[HSE06-D3(BJ)//r2SCAN+rVV10] Si(100)-(2×1) surface with every surface dimer terminated by one H per atom, etch step H2O2(g) → H2O (near the surface, with no covalent bond to it) + O (on the site's own Ge and its neighbour Si), with the surface's Ge-Si (the named bond) parted (the first reaction of H2O2 near the Ge-Si dimer bond of (*Si)2(*SiH)GeH; Ge in place of the reacting Si atom), 1.18 nm² surface cell (remark: r2SCAN+rVV10 missed its lab check on barriers; another bond may react more easily): intrinsic activation energy (relative to the adsorbed reactant) = 1.08 eV, ΔE_TS (relative to the separated reactants) = 0.88 eV, reverse reaction barrier = 5.41 eV, overall activation energy, taken as the largest climb from any state to a later one = 1.08 eV
[PBE0-D3(BJ)] gas-phase reaction GeMe(OMe)3 → Ge(OMe)3 + Me: length of the Ge-C bond to the dissociating ligand before dissociation = 1.914 angstrom, summed Wiberg-Mayer bond order to the departing ligand = 0.90, relaxed force constant of the breaking bond = 289 N/m, net charge on the dissociating ligand in the undissociated reactant from Bader analysis = -0.31 e, electronic dissociation energy to frozen fragments = 390 kJ mol⁻¹
[HSE06 on r2SCAN geometries] InGaZnO4 quenched into the amorphous state at 3 K ps⁻¹, O atom (bonded to 2 In and 2 Zn; 3.64 Å from the defect) at interstitial H (charge -1; as a hydroxyl; nearest metals Zn at 2.3 Å, Zn at 2.5 Å, In at 2.6 Å, In at 2.6 Å and Ga at 3.0 Å) (remark: such values missed their lab check; a learned potential made the glass; it may ionize in a larger cell; metals trap two of the electrons, and in HSE06 such forms are almost never as stable as charge +1): ¹⁷O QCC (C_Q) = 1.90 MHz
[transition-state theory on r2SCAN+rVV10] SiO2(101) surface (α-cristobalite) bearing 4.9 OH/nm² as single silanols, reaction O-H* + MoOCl4 → O-MoOCl3* + HCl (first ligand exchange), 1.63 nm² surface cell (remark: this method missed its lab check on barriers; the products lie above the transition state): lg(r/s⁻¹) per free surface site, gas → TS, 1 Torr, 300 °C = 4.0, lg(r/s⁻¹) per free surface site, gas → TS, 1 Torr, 400 °C = 3.6, log10 of the rate constant in s⁻¹ from the adsorbed state at 100 °C = 6.7, log10 of the rate constant in s⁻¹ from the adsorbed state at 200 °C = 8.1, log10 of the rate constant in s⁻¹ from the adsorbed state at 300 °C = 8.9, log10 of the rate constant in s⁻¹ from the adsorbed state at 400 °C = 9.6
[r²SCAN] hcp-Re symmetric tilt GB, GB plane (11-26), tilt axis [1-100]: largest interstitial site radius, taken to the nearest atomic centre rather than the atom's surface = 2.06 angstrom
[r2SCAN ΔSCF on HSE06 geometries] Si3N4 on the polar faces of Al0.25Ga0.75N, N atom (bonded to 2 Al at 1.89 to 1.92 Å and 2 Ga at 1.94 to 1.96 Å; 1.9 Å from the defect's centre; 1.3 Å into the Al0.25Ga0.75N from the interface at the metal face (0001) of Al0.25Ga0.75N) at an Al dangling bond (backed by three N) (charge 0; spin moment 1 μB; 0.7 Å into the Al0.25Ga0.75N from the interface at the metal face (0001) of Al0.25Ga0.75N) in a stack (remark: atoms' shifts narrowly missed their lab check; one small model of the interface; the mean of any spin-split line): N 1s core-level shift relative to the same atom in the defect-free structure = -0.03 eV
[rev-vdW-DF2//r2SCAN+rVV10] NiAl(110) slab, initially bare, with Br surface coverage of 4.3 atoms per square nanometre, reaction 1/2 Br2(g) → Br(surface), 0.92 nm² surface cell (remark: r2SCAN+rVV10 missed its lab check): average reaction energy from zero to this coverage = -1.70 eV, incremental reaction energy, averaged from 1.1 per nm² up to this coverage = -1.71 eV
[r2SCAN+rVV10] hydrogenated amorphous silicon carbonitride (a-SiCN:H, 39 at.% H, Si36N22C28H54 cell), reaction Si-N + H2 → Si-H + H-N of one molecule with one Si-N bond, mean from a sample of 3 typical bonds (remark: this method missed its lab check on reaction energies; the glass is a bond-switching model): net reaction energy E_rxn (reference: molecule in vacuum and empty glass matrix, negative values favorable) = 1.13 eV
[r2SCAN on r2SCAN+rVV10 geometries] unsupported (111) nanosheet comprising 8 cationic layers of orthorhombic Pca21-ZrO2, P ∥ c, 4 H2O(ads) per face and 1 H⁺ transferred (+ face → − face) per 46 Å² cell (remark: not checked against measurements; some molecules are loosely bound and turn easily; sensitive to the arrangement of H): E_vac at the face with positive polarisation charge referenced to E_vac at the face with negative polarisation charge = 0.96 eV
[RPBE//r2SCAN+rVV10] α-phase Al2O3(0001) surface after hydroxylation, with an areal density of bridging OH of 15.3 nm⁻², reaction O-H* + Hf(NEtMe)4 → O-Hf(NEtMe)3* + HNEtMe (first ligand exchange), 1.37 nm² surface cell (remark: r2SCAN+rVV10 missed its lab check on barriers): activation barrier from the adsorbed state = 0.46 eV, energy of the transition state above the separated reactants = 2.10 eV, reverse barrier from the adsorbed products = 0.04 eV
[rev-vdW-DF2] gaseous MoCl4O in the saturated vapor over solid Mo2O2Cl8, molecular solid, P-1, 1 f.u. per primitive cell (remark: this method missed its lab check on differences between like compounds; melting and decomposition are ignored; this functional's sublimation energies depend on the pseudopotentials): mol. frac. at temp. where VP is 1 Torr = 1
[rev-vdW-DF2] RuO(OH)* → RuO2* + H* on Ru(0001) (remark: this method puts whole depositions too far uphill): Δ_rE for separately adsorbed species = -0.04 eV